First-principles data

| formula | symmetry | theory | result |
|---|---|---|---|
| HfPbS$_{3}$ | Pnma, #62 | Meep, on r2SCAN with the gap of HSE06 | wire-grid polarizer extinction ratio at 193 nm 24.7 dB; wire-grid transmittance T at λ = 193 nm 29 % |
| Cu$_{10}$YSr | Pmmm, #47 | r²SCAN | width of the spectral range with hyperbolic behavior 0.00 eV; C* 8; L* 81.8; a* (redness/greenness) 3; CIE b* 7; minimum ħω_p over polarizations 3.89 eV |
| GaCdLa | C2/m, #12 | r²SCAN | electrical resistivity of a square nanowire 8 nm wide at room temperature (r2SCAN, with any SOC correction) 102.5 μΩ cm; Drude scattering time τ at room temperature 9.1 fs; r2SCAN Ziman electron-phonon resistivity at 77 K, SOC-corrected where applicable 17.83 μΩ cm; r2SCAN plasma frequency 2.54 eV; temperature coefficient of the phonon-limited resistivity at room temperature (r2SCAN, with any spin-orbit correction) 0.343 % per K; r2SCAN electrical resistivity anisotropy ratio (max/min, including any SOC correction) 1.93 |
| SrMg2N2 | P-3m1 | r2SCANh | computed lowest direct bandgap 3.06 eV; computed SOC-corrected band gap 3.06 eV; mass density 3.83 g/cm³; E$_{hull}$ (compound itself excluded from the hull) -32 meV per atom |